Computed values

## amorphous Ga-Zn oxide (Ga:Zn = 1:1), Zn atom (neighbours O at 1.87, 1.89 and 2.02 Å; H at 1.90 Å; nearest metal Zn at 2.74 Å; 1.9 Å from the defect) at interstitial H (charge 0; as H on metal; nearest metals Zn at 1.8 Å, Zn at 1.9 Å, Zn at 2.2 Å, Zn at 2.6 Å and Zn at 2.8 Å)
r2SCAN meta-GGA results
remark: a learned potential made the glass; the structure isn't a minimum in HSE06; the isotropic part lacks core polarization; this form is never the stable one in HSE06
isotropic ⁶⁷Zn hyperfine coupling: -40.4 MHz
principal ⁶⁷Zn hyperfine value (smallest in size): -30.5 MHz
principal ⁶⁷Zn hyperfine value (middle in size): -39.1 MHz
principal ⁶⁷Zn hyperfine value (largest in size): -51.5 MHz